Calculated properties

bare CoSi2(111), ending in a Si-Co-Si trilayer, ordered monolayer of the amine C18H39N (R-NH2 → RNH2*, R = octadecyl), surface density 5.47 molecules per nm², 2 in each cell | BEEF-vdW on rev-vdW-DF2 geometries (remark: not checked against measurements; not every molecule is bonded to the surface) | reaction energy per molecule (from the uncoated surface and the gas, negative if favourable) 0.19 eV
bare Co(0001), surface Co atom (bonded to 9 Co, and to C of the adsorbate; level with the adsorbate-free surface's top heavy atom; one of 2 alike) beside intact adsorbed Mo(C6H6)2, coverage 1.19 per nm² | PBEsol ΔSCF on r2SCAN+rVV10 geometries (remark: its lab check passed, but had no case like this; partly dissociated, with a bond stretched by over 18%; about the mean of a spin-split line) | core-level Co 2p3/2 binding-energy shift (relative to the substrate's own line) -0.17 eV
gaseous B(OEt), name: ethoxoboron | binary-encounter-Bethe (BEB) theory on G0W0 levels//ωB97X-D3(BJ) (remark: not checked against measurements) | electron-impact ionization rate coefficient (Maxwellian electrons, kT = 2 eV) 2.5e-16 m³/s | electron-impact ionization rate coefficient (Maxwellian electrons, kT = 3 eV) 1.8e-15 m³/s | electron-impact ionization rate coefficient (Maxwellian electrons, kT = 5 eV) 1.1e-14 m³/s | electron-impact ionization rate coefficient (Maxwellian electrons, kT = 10 eV) 6e-14 m³/s
gas-phase dissociation P(iPr)3 → P(iPr)2 + iPr | r2SCAN-D4//ωB97X-D3(BJ) (remark: not checked against measurements) | bond dissociation energy at 0 K 2.40 eV
cubic BN (F-43m) doped with Se on 3.12% of the N sites (2.7×10²¹ cm⁻³), neutral dopants in a periodic supercell, undoped r2SCAN lattice parameters, without SOC | LAK on r2SCAN geometries (remark: the same calculation in HSE06 missed its lab check) | optical effective mass of the electrons 0.458 m_e | unscreened plasma energy 2.83 eV
the reactant complex of the gas-phase ligand exchange ScBr3 + SiH(CH3)3 → ScHBr2 + SiBr(CH3)3, singlet | ωB97M-V//ωB97X-D3(BJ) (remark: not checked against measurements) | enthalpy at 298 K relative to the separated reactants -75.4 kJ/mol
nitrogen substituting for oxygen near the interface of amorphous Al2O3 on amorphous InGa3Zn2O8, 0.2 Å from interface 1 in a-InGa3Zn2O8, coordinated by 1 Al, 1 Ga and 1 Zn | r2SCAN meta-GGA (remark: one site in one model; the glass itself may hold the carrier; includes a wider rearrangement of the stack; not converged with the cell's size; the same calculation in HSE06 missed its lab check) | transition level above valence band of amorphous InGa3Zn2O8 (+2/0) 1.17 eV
gas-phase abstraction reaction between Nb(N(CH3)2)5 and CH3 producing Nb(CH3NCH2)(N(CH3)2)4 plus CH4 | ωB97M-V//ωB97X-D3(BJ) | Eckart tunneling factor at the highest transition state (100 °C) 3.6 | Eckart tunneling factor at the highest transition state (200 °C) 2.2 | Eckart tunneling factor at the highest transition state (300 °C) 1.7 | Eckart tunneling factor at the highest transition state (400 °C) 1.5
amorphous In-Ga-Zn oxide (In:Ga:Zn = 1:4:1), O atom (bonded to 2 Ga and 1 Zn; 3.40 Å from the defect) at an O vacancy (charge 0; the missing O was bonded to 1 Ga and 2 Zn; nearest metals Zn at 1.5 Å, Ga at 1.7 Å, Zn at 1.9 Å, Ga at 3.2 Å and In at 3.6 Å) | r2SCAN meta-GGA (remark: not checked against measurements; a learned potential made the glass; includes a lasting rearrangement of the glass; with the core hole its sign may differ) | initial-state O 1s binding-energy shift (relative to its element's mean in the defect-free film) 0.47 eV | initial-state O 1s binding-energy shift (relative to the same atom without the defect) 0.22 eV
monoclinic HfO2 [P21/c], Mg on Hf's site next to Nb on Hf's site, charge -2, spin 1/2, about C1 symmetry, nucleus: Mg with 6 O at 2.05 to 2.28 Å, part of the defect, 3.78 Å from the atom with the most spin | HSE06 hybrid DFT (remark: the isotropic part lacks core polarization) | principal ²⁵Mg hyperfine value (smallest in size) -0.86 MHz | principal ²⁵Mg hyperfine value (middle in size) -0.86 MHz | principal ²⁵Mg hyperfine value (largest in size) -1.27 MHz
Rh(100) surface reaction H* + AlCl* → HCl* + Al* | harmonic transition-state theory on RPBE//rev-vdW-DF2 (remark: freeing the products takes more than this barrier; only an estimate, as no saddle converged; a reactant or product has no intact minimum) | log10 of the forward rate constant in s⁻¹ (200 °C, per site at unit coverages) -7.1 | log10 of the forward rate constant in s⁻¹ (300 °C, per site at unit coverages) -3.6 | log10 of the forward rate constant in s⁻¹ (400 °C, per site at unit coverages) -1.1
an N vacancy with added F near the interface of pseudomorphic Al0.25Ga0.75N on GaN(0001), 1.0 Å into the Al0.25Ga0.75N from interface 1, the Ga face, (0001), of GaN against Al0.25Ga0.75N | HSE06 hybrid DFT (remark: one site in one model; a metastable level; this method missed its lab check) | transition level above valence band of GaN (+2/+1) 2.96 eV | transition level above valence band of GaN (+1/0) 2.52 eV